Simulation summary

According to r2SCAN, C-type AlP3O9 in Cc has a nearest neighbours (P–O) of 1.48 Å and a nearest neighbours (Al–O) of 1.85 Å.
According to r2SCAN+rVV10, C5H4CuO4 in P41212, no. 92 has a nearest neighbours (H–C) of 1.08 Å, a nearest neighbours (C–O) of 1.26 Å, a nearest neighbours (C–C) of 1.47 Å and a nearest neighbours (Cu–O) of 1.92 Å.
At the r2SCAN+rVV10 level, Ac1 Ce1 Na2 S4 in P2/m, no. 10 shows a nearest neighbours (Ce–S) of 2.87 Å, a nearest neighbours (Na–S) of 2.95 Å and a nearest neighbours (Ac–S) of 2.96 Å.
At the r2SCAN level, Ba2 Cu1 O6 Sb1 in I4/mmm, no. 139 shows a nearest neighbours (Cu–O) of 1.88 Å, a nearest neighbours (Sb–O) of 1.92 Å and a nearest neighbours (Ba–O) of 2.78 Å.
According to r2SCAN, Au1 In1 Ti6 in Pm-3, no. 200 has a nearest neighbours (Ti–Ti) of 2.52 Å, a nearest neighbours (Ti–Au) of 2.87 Å and a nearest neighbours (Ti–In) of 2.90 Å.
At the r2SCAN+rVV10 level, C16H22Fe3N2O20P4 in P-1, no. 2 shows a nearest neighbours (Fe–O) of 1.94 Å.
At the r2SCAN+rVV10 level, Cs3TcN3 in C2/m shows a nearest neighbours (Tc–N) of 1.77 Å and a nearest neighbours (Cs–N) of 2.93 Å.
According to r2SCAN+U+rVV10, Ni1 O8 Tc2 in P-3m1, no. 164 has a nearest neighbours (Tc–O) of 1.69 Å and a nearest neighbours (Ni–O) of 2.00 Å.
At the r2SCAN level, As3 Eu2 Zn2 in C2/m, no. 12 shows a nearest neighbours (Zn–As) of 2.51 Å, a nearest neighbours (As–As) of 2.58 Å and a nearest neighbours (Eu–As) of 3.03 Å.
According to r2SCAN, Fe6 Ir1 Si1 in P4/mmm, no. 123 has a nearest neighbours (Fe–Fe) of 2.49 Å, a nearest neighbours (Fe–Si) of 2.49 Å and a nearest neighbours (Fe–Ir) of 2.52 Å.
According to r2SCAN, Ag2MgF5 in Pbcn has a nearest neighbours (Mg–F) of 1.96 Å and a nearest neighbours (Ag–F) of 2.17 Å.
According to r2SCAN, Fe1 Ni1 Ti2 in Fm-3m, no. 225 has a nearest neighbours (Ti–Fe) of 2.59 Å and a nearest neighbours (Ti–Ni) of 2.59 Å.
According to r2SCAN, Ni2Zn11 in I-43m has a nearest neighbours (Ni–Zn) of 2.52 Å and a nearest neighbours (Zn–Zn) of 2.56 Å.
According to r2SCAN+rVV10, At1 Lu1 Se1 in Pmmn, no. 59 has a nearest neighbours (Lu–Se) of 2.77 Å and a nearest neighbours (Lu–At) of 3.06 Å.
At the r2SCAN+U level, Li7Fe5O12 in C2 shows a nearest neighbours (Fe–O) of 1.87 Å and a nearest neighbours (Li–O) of 1.95 Å.
According to r2SCAN, Al12 Mg16 Zn1 in I-43m, no. 217 has a nearest neighbours (Al–Al) of 2.70 Å, a nearest neighbours (Mg–Al) of 2.89 Å and a nearest neighbours (Mg–Zn) of 3.00 Å.
At the r2SCAN+rVV10 level, Cl8 Na1 Sb1 Sn2 in P2/m, no. 10 shows a nearest neighbours (Sb–Cl) of 2.63 Å, a nearest neighbours (Sn–Cl) of 2.71 Å and a nearest neighbours (Na–Cl) of 2.77 Å.
At the r2SCAN level, Mg3 Pd2 Sn1 in Cmmm, no. 65 shows a nearest neighbours (Mg–Pd) of 2.79 Å, a nearest neighbours (Pd–Sn) of 2.84 Å and a nearest neighbours (Mg–Sn) of 2.86 Å.
At the r2SCAN level, As2 Se1 Y3 in Immm, no. 71 shows a nearest neighbours (Y–As) of 2.86 Å and a nearest neighbours (Y–Se) of 2.90 Å.
At the r2SCAN+rVV10 level, Br2 F10 Si1 in P21/c, no. 14 shows a nearest neighbours (Si–F) of 1.64 Å and a nearest neighbours (Br–F) of 1.75 Å.
According to r2SCAN, Co1 Fe2 Ir9 in P4/mmm, no. 123 has a nearest neighbours (Co–Ir) of 2.67 Å, a nearest neighbours (Ir–Ir) of 2.67 Å and a nearest neighbours (Fe–Ir) of 2.68 Å.
At the r2SCAN level, Lu1 Po1 Rh1 in F-43m, no. 216 shows a nearest neighbours (Lu–Rh) of 2.84 Å and a nearest neighbours (Rh–Po) of 2.84 Å.
According to r2SCAN+U, Ca1 Ge2 O7 Pu1 in C2, no. 5 has a nearest neighbours (Ge–O) of 1.74 Å, a nearest neighbours (Pu–O) of 2.23 Å and a nearest neighbours (Ca–O) of 2.32 Å.
At the r2SCAN+rVV10 level, C14H13CoNO7 in P-1 shows a nearest neighbours (H–O) of 0.98 Å, a nearest neighbours (H–C) of 1.08 Å, a nearest neighbours (C–O) of 1.25 Å, a nearest neighbours (N–C) of 1.35 Å, a nearest neighbours (C–C) of 1.37 Å and a nearest neighbours (Co–O) of 2.04 Å.